* Mg/Mo co-doped tetragonal HfO2 (P42/nmc) with 3.12% Mg and 3.12% Mo on the cation sites, fully relaxed, single Hf30MgMoO64 SQS: DFT (LDA) (remark: the same calculation in r2SCAN+rVV10 missed its lab check; the cell is held, and may deform if free) orientationally averaged static dielectric constant, clamped cell 50.3, ε_min^S (static, smallest principal value) 19.7, ε_2^S (static, ε_1^S ≤ ε_2^S ≤ ε_3^S, principal values) 58.4, highest principal static relative permittivity at constant strain 72.8
* (111)-oriented bixbyite Y2O3 with a bare surface, surface Y atom (bonded to 5 O, and to Cl of the adsorbate; 0.9 Å below the adsorbate-free surface's top heavy atom; one of 3 alike) beside reacted SiMe3Cl (split into C3H9Si (on O and Y) and Cl (on Y)), at a coverage of 0.52/nm²: HSE06 ΔSCF on r2SCAN+rVV10 geometries (remark: its lab check passed, but had no case like this; its calibration, in a metal, may not carry over; other products may be lower; less sure for a transition metal in a compound) Y 3d5/2 BE (vs. E_vac of the adsorbate-free surface, one-point calibration to experiment) 161.14 eV
* amorphous mixed oxide of indium, gallium and zinc in the atomic proportions 3:2:1, In atom (bonded to 6 O at 2.03 to 2.54 Å), quenched, defect-free, sample ID 7: HSE06 on r2SCAN geometries (remark: such values missed their lab check, which had only other elements; a learned potential made the glass; the sign means little, as η is near 1) ¹¹⁵In NQCC (C_Q) 190 MHz
* diamond-cubic germanium (Fd-3m), As-vacancy complex, at the measured lattice, charge -2, spin 1/2, about Cs symmetry, nucleus: Ge with 3 Ge at 2.48 to 2.53 Å, with the most spin, mean of 2 alike: hybrid DFT (HSE06) (remark: probably depends on the cell's size; sensitive to the k-mesh) net unpaired spin inside the atomic Voronoi polyhedron 0.166 electrons, PAW-sphere s spin population of the atom 0.048 electrons, p-orbital spin population in the atom's PAW sphere 0.062 electrons
* zirconium nitride (Fm-3m), Cd at the Zr position, element-rich limits at μ_i = μ_i(pure element) or where a vacancy formation energy reaches zero, other compounds neglected: PBEsol on r2SCAN geometries (remark: not checked against measurements) defect formation energy of dissolved Cd, Zr-rich chemical potentials, bulk Cd reference 4.54 eV, defect formation energy of dissolved Cd, N-rich chemical potentials, bulk Cd reference 1.57 eV
* reaction ZrBr4(g) + 2 Si2H6(g) → ZrSi2(s) + 2 SiBr2(g) + 6 H2(g): rev-vdW-DF2 (remark: this method missed its lab check, putting depositions too far uphill) reaction energy from total electronic energies 2.44 eV, free energy change of the reaction at 200 °C, 1 bar of each gas -0.51 eV, free energy change of the reaction at 300 °C, 1 bar of each gas -1.06 eV, free energy change of the reaction at 400 °C, 1 bar of each gas -1.62 eV
* amorphous Ga2O3, O atom (bonded to 3 Ga at 1.77 to 1.95 Å), defect-free, quenched sample 8: HSE06 on r2SCAN geometries (remark: such values missed their lab check; a learned potential made the glass) ¹⁷O quadrupole coupling constant (C_Q) 5.64 MHz
* ZnSe:Cl (F-43m, [Cl] = 1.4×10²¹ cm⁻³, 6.25% of the Se sublattice), neutral dopants arranged periodically, cell fixed to the undoped r2SCAN cell: DFT (r2SCAN) (remark: not checked against measurements) difference in Fermi level depth in the conduction band (with SOC minus without, undoped host, rigid bands, equal electron count) 0.000 eV
* amorphous GaZnO_x (Ga/Zn = 2/1), Zn atom (with a share of the trapped electrons; neighbours O at 1.98, 2.06 and 2.22 Å; nearest metal Ga at 2.49 Å; 3.62 Å from the defect) at an O vacancy holding one H (charge -1; as H on metal; the missing O was bonded to 2 Ga and 1 Zn; nearest metals Ga at 1.7 Å, Zn at 2.0 Å, Ga at 2.5 Å, Zn at 3.0 Å and Ga at 3.1 Å): DFT (r2SCAN) (remark: such values missed their lab check; a learned potential made the glass; metals trap two of the electrons) ⁶⁷Zn C_Q 21.9 MHz, EFG tensor asymmetry 0.89
* an intermediate of the gas-phase ligand exchange Ru(CH3)2Cl2 + Al(CH3)3 → Ru(CH3)3Cl + Al(CH3)2Cl, triplet, with both the old and the new bonds: ωB97X-D3(BJ) entropy relative to the separated reactants at 298 K and 1 bar -195.0 J/(mol K), Ru–Al bond length (additional bond between the reactants) 2.54 angstrom, Ru–Al Mayer BO (additional inter-reactant bond) 0.29, Ru–C bond length (additional bond between the reactants) 2.63 angstrom, Ru–C Mayer BO (additional inter-reactant bond) 0.24, Hirshfeld group charge Q of the atoms originating from the first reactant -0.05 e
* structural model 4 of SiO2 on (001)-oriented Si, Si atom (bonded to 1 F at 1.57 Å and 3 O at 1.61 to 1.62 Å; bonded to the added F; 3.4 Å into the amorphous SiO2 from the interface) at a Si dangling bond (backed by three O) with added F (charge 0; 2.6 Å into the amorphous SiO2 from the interface) in a stack: PBEsol ΔSCF on HSE06 geometries (remark: atoms' shifts narrowly missed their lab check; one small model of the interface; the frozen core made Si's shifts 12% too large in test molecules) Si 2p binding energy shift with respect to the same atom without the defect 0.88 eV, initial-state term of ΔE_B(Si 2p) relative to the same atom in the defect-free model 0.67 eV, ΔE_B^final(Si 2p), screening term only, vs. the same atom without the defect 0.21 eV
* glassy SiO_x at x = 1.5 (Si44O66 structural model), reaction Si-O + H2 → Si-H + H-O of one molecule with one Si-O bond, at one 1.66 Å bond picked for a low transition state, with the attacked Si bonded to 2 O and 2 Si, and the leaving O to 2 Si at an angle of 147° to the bond, at the transition state: r2SCAN+rVV10 (remark: the glass is a bond-switching model) Bader effective charge of the Si being attacked 1.70 e, leaving O Bader charge -1.52 e, QTAIM charge of the molecule's attacking H atom -0.57 e, Bader charge of the transferred hydrogen 0.54 e
* Zr adatom on bare MgO(100): transition-state theory on HSE06//r2SCAN+rVV10 with r2SCAN+rVV10's prefactor (remark: the same calculation in r2SCAN+rVV10 missed its lab check on barriers; functionals disagree on its spin) per-path rate constant for hopping in the lowest-barrier direction at 25 °C 14 s⁻¹, per-path rate constant for hopping in the lowest-barrier direction at 100 °C 2500 s⁻¹, per-path rate constant for hopping in the lowest-barrier direction at 250 °C 900000 s⁻¹, per-path rate constant for hopping in the lowest-barrier direction at 400 °C 2.4e+07 s⁻¹
* B-Nb2O5 (C2/c), Er on Nb's site: DFT (r2SCAN) Bader charge on Er for defect charge state q = 0 2.26 e, Bader charge on Er for defect charge state q = -2 2.23 e
* amorphous GaZnO_x (Ga/Zn = 1/5), Ga atom (neighbours O at 1.78, 1.80 and 1.81 Å; nearest metal Zn at 2.87 Å; 1.88 Å from the defect) at an O vacancy (charge +2; the missing O was bonded to 2 Ga and 1 Zn; nearest metals Ga at 1.9 Å, Zn at 2.2 Å, Zn at 3.3 Å, Zn at 3.5 Å and Zn at 3.5 Å): r2SCAN ΔSCF (remark: not checked against measurements; a learned potential made the glass; includes a lasting rearrangement of the glass; without the cell's charged background, about 0.2 eV higher per unit of positive charge) Ga 2p chemical shift in binding energy, referenced to the average of all Ga sites in the defect-free film 0.74 eV
* As replacing Ga near the interface of Al2O3 on As-terminated GaAs(001), 5.2 Å into the GaAs from interface 2, the lower As-terminated (001) face of GaAs against Al2O3, at a site bonded to 4 As, Fermi level at the VBM of GaAs, against grey As and α-Ga: hybrid DFT (HSE06) (remark: one site in one model; a hybrid's energy for a metal is a doubtful reference; not checked against measurements) formation energy of the +2 charge state 1.47 eV, formation energy of the +1 charge state 1.79 eV, formation energy of the 0 charge state 2.42 eV
* hydroxylated h-La2O3(0001) with 10.0 OH nm⁻², surface O atom (bonded to 2 La, and to Zr of the adsorbate; 0.2 Å below the adsorbate-free surface's top heavy atom) beside the adsorbed product of the step O-Zr(NMe2)3* + H2O → O-Zr(NMe2)2(OH)* + HNMe2 (earlier: Zr(NMe2)4 binds at O-H and loses NMe2 as HNMe2), at a coverage of 0.83/nm²: r2SCAN+rVV10 (remark: one of several forms of this termination; the surface is metastable, as it has a lower form; the product may have lower forms) minimum bond distance r_min(O–La) 2.40 angstrom, largest bond length d(O–La) 2.42 angstrom, length of the O-Zr bond to the adsorbed species 1.99 angstrom
* gaseous YH2(OH), name: dihydrido(hydroxo)yttrium: binary-encounter-Bethe (BEB) theory on G0W0 levels//ωB97X-D3(BJ) (remark: not checked against measurements) maximum total electron-impact ionization cross section 8.24 Å², incident electron energy at maximum ionization cross section 66 eV
* the reaction cyclo[CH2CH2CH2CH2CH2]* → cyclo[CH2CH2CH2CH2CH]* + H* on Si-terminated Mo5Si3(110): harmonic transition-state theory on rev-vdW-DF2 (remark: this method missed its lab check on barriers) log10 of the forward rate constant in s⁻¹ at 200 °C 2.3, log10 of the forward rate constant in s⁻¹ at 300 °C 3.9, log10 of the forward rate constant in s⁻¹ at 400 °C 5.0, log10 of the site-normalized backward rate constant in s⁻¹ at unit coverages, 300 °C 2.5, log10 of the probability of reaction per surface impingement from the gas at 300 °C -8.1
* oxidative addition (OA) of gaseous PH3 to gaseous Ir(acac)(CO)2 giving gaseous IrH(acac)(PH2)(CO)2, acac: acetylacetonate: ωB97X-D3(BJ) 298 K reaction entropy at 1 bar -142.5 J/(mol K), ZPE contribution to the enthalpy of reaction 6.9 kJ mol⁻¹
* boron nitride (F-43m), C at the N position neighboring C at the N position, charge +1, spin 1/2, about C2v symmetry, nucleus: B with 2 N at 1.51 Å and 2 C at 1.59 Å, 1.59 Å from the atom with the most spin: hybrid DFT (HSE06) boron-11 quadrupole coupling constant (QCC) 0.88 MHz, asymmetry parameter of the electric-field-gradient (EFG) tensor 0.07, net unpaired spin inside the atomic Voronoi polyhedron -0.017 electrons, PAW-sphere s spin population of the atom -0.002 electrons, p-orbital spin population in the atom's PAW sphere -0.020 electrons
* amorphous mixed oxide of indium, gallium and zinc in the atomic proportions 1:1:2, 12 O atoms (those within 4 Å of the defect) at an O vacancy (charge +2; the missing O was bonded to 2 Ga and 1 Zn; nearest metals Zn at 2.6 Å, Ga at 2.9 Å, Ga at 3.0 Å, Zn at 3.1 Å and Zn at 3.2 Å): DFT (r2SCAN) (remark: not checked against measurements; a learned potential made the glass; includes a lasting rearrangement of the glass; without the cell's charged background, about 0.2 eV higher per unit of positive charge) average initial-state O 1s core-level binding energy shift relative to the same atoms in the defect-free structure 0.26 eV
* Al(CH3CH(CH2)CH3)3 adsorbed on Al/Ni-terminated NiAl(110) precovered with 1.8 acac per nm², 1.64 nm² cell, acac: acetylacetonate: r2SCAN+rVV10//rev-vdW-DF2 (remark: the same calculation in rev-vdW-DF2 missed its lab check on clean surfaces) binding energy to the surface (negative if bound) -1.36 eV
* 2H-aluminum nitride, missing N atom neighboring Si at the Al position, N↑ − N↓ equivalent to 1 μB at q = +1 and 0 μB at q = 0: DD-r2SCAN (remark: such values missed their lab check) emission linewidth at 0 K for electron capture by the +1 charge state 0.53 eV, luminescence band width at 0 K for capture of a hole by the defect with charge 0 0.55 eV